| formula | space group | method | conduction-electron plasma energy [eV] |
|---|---|---|---|
| BaAu<sub>3</sub>Sn<sub>4</sub> | #123 | r2SCAN, from the optical spectrum | 4.90 |
| Ru2CuAl3 | P-3m1 | r2SCAN, from the optical spectrum | 4.93 |
| BaNi2Cu3 | P6/mmm | r2SCAN, from the optical spectrum | 4.08 |
| ScNi<sub>5</sub> | #191 | r2SCAN, from the optical spectrum | 4.55 |
| TiTeSe | P3m1 | r2SCAN+D4, from the optical spectrum | 2.10 |
| Nb<sub>4</sub>GeC<sub>2</sub> | #63 | r2SCAN, from the optical spectrum | 3.23 |
| La<sub>4</sub>MgTi<sub>3</sub>O<sub>12</sub> | #2 | r2SCAN, from the optical spectrum | 0.81 |
| ZrS | P4/nmm | r2SCAN, from the optical spectrum | 5.85 |
| Th<sub>7</sub>Te<sub>12</sub> | #174 | r2SCAN+rVV10, from the optical spectrum | 1.28 |
| Ba<sub>4</sub>Nb<sub>25</sub>O<sub>40</sub> | #10 | r2SCAN, from the optical spectrum | 1.89 |
| La<sub>4</sub>HfN<sub>5</sub> | #12 | r2SCAN, from the optical spectrum | 3.48 |
| TbScGe | I4/mmm | r2SCAN, from the optical spectrum | 2.27 |